Computed values

Within DD-PBE0 on r2SCAN geometries, Bi_i in a-SiN:H ([H] = 20 at.%) (energetically preferred site of each cell, arithmetic mean over cells) (remark: not checked against measurements; the glass is a bond-switching model; the guest binds to a flaw of the glass in some cells) is found to have a transition level above valence band (+3/+2) of 1.52 eV, a transition level above valence band (+2/+1) of 2.12 eV, a transition level above valence band (+1/0) of 2.71 eV and a transition level above valence band (0/-1) of 3.34 eV.
Within DD-RSH-CAM, interstitial Co (Co$_{\mathrm{i}}$) in C-type dysprosium oxide (remark: a lower state may be missing; less sure for a partly filled d or f shell; an unsure finite-size correction; the carriers may be the host's own; a charge may not be stable; the host's gap may be too wide; this method missed its lab check) is found to have a transition level above valence band (+5/+3) of 0.82 eV and a transition level below conduction band (+5/+3) of 5.90 eV.
A Cd–Zn defect pair (CdGa–ZnGa) in gallium phosphide (most favourable atomic arrangement for each defect charge) was studied in r²SCAN (remark: the pair may not be bound; not checked against measurements), where its transition level above valence band (-1/-2) equals 0.39 eV, its pressure coefficient of the transition level's height above the valence band (-1/-2) equals 4 meV/GPa and its pressure coefficient of the transition level's depth below the conduction band (-1/-2) equals -23 meV/GPa.
Cu replacing Hf (CuHf) in tetragonal hafnium silicate (I4$_1$/amd) (total magnetization (μB): 2 for q = -1, 1 for q = -2) was studied in DD-r2SCAN, where its transition level above valence band (-1/-2) equals 2.14 eV and its transition level below conduction band (-1/-2) equals 6.45 eV.
A F–vacancy defect pair (FO–VGa) in monoclinic gallium oxide (Ga site with 4 O neighbours at a mean 1.84 Å and O site with 3 Ga neighbours at a mean 1.91 Å, magnetic moment 1 μ_B at q = -1 and 0 μ_B at q = -2, metastable configuration at q = -2) was studied in HISS (remark: this method missed its lab check), where its transition level above valence band (-1/-2) equals 2.91 eV and its transition level below conduction band (-1/-2) equals 2.48 eV.
Y replacing Zr (YZr) in ordered Hf$_{0.5}$Zr$_{0.5}$O$_2$ (P$\bar{1}$) (ordered alloy) was studied in DD-RSH-CAM (remark: this method missed its lab check), where its transition level above valence band (+1/-1) equals 1.58 eV and its transition level below conduction band (+1/-1) equals 4.95 eV.
S on Si's site next to S on Si's site in diamond cubic Si (Fd-3m) (net spin 0 μB at charge +2 and 1 μB at charge +1) was studied in HISS (remark: this method missed its lab check), where its transition level above valence band (+2/+1) equals 1.07 eV and its transition level below conduction band (+2/+1) equals 0.35 eV.
A Ge–vacancy defect pair (GeSi–VO) in α-quartz silica (N↑ − N↓ equivalent to 1 μB at q = +1 and 0 μB at q = 0, higher-lying local minimum at q = 0) was studied in DD-r2SCAN (remark: one charge is never the lowest (negative U)), where its transition level above valence band (+1/0) equals 5.33 eV and its transition level below conduction band (+1/0) equals 5.25 eV.